DFT results

compound; symmetry; system; functional; remark; surface energy per unit area [J/m²]
orthorhombic Cs7Cu7O12(O2)2; No. 63; (001) surface; r²SCAN+U; may be polar; 0.36